Simulation summary

| compound | symmetry | system | method | result |
|---|---|---|---|---|
| Lu4Sc9Si2S11 | No. 2 | (-212) surface plane | r²SCAN | work function 2.82 eV |
| Ta2CN | P4/mmm | - | r²SCAN | mass density 14.83 g cm⁻³; energy relative to competing phases 178 meV per atom; crystal binding energy relative to isolated atoms 7.92 eV atom⁻¹; DOS at the Fermi level 0.36 per eV per atom |
| ScZrSb2 | Pmma | - | r²SCAN+rVV10 | volume 25.5 Å³/atom |
| Cs2AgTaTe4 | Fddd | - | r²SCAN+rVV10 | bulk modulus K 16 GPa |
| KSr2BiTi4O12 | No. 25 | - | r²SCAN | volume 12.3 Å³/atom |
| LiMg2SbP | No. 71 | - | r²SCAN | optical transmission window width above the lowest-energy plasmon 0.00 eV; energy width of the hyperbolic regime 1.63 eV; chroma in the L*a*b* color space 11; perceptual lightness L* 57; CIELAB red–green component 11; CIE b* -3 |
| PtGeO4 | P2/m | - | r²SCAN, at 300 K with vibrations | equilibrium volume at 300 K (r2SCAN + phonons) 10.21 Å³/atom |
| Li3Mn3Sn2 | C2/m | (001) surface | r²SCAN | surface energy 0.59 J m-2 |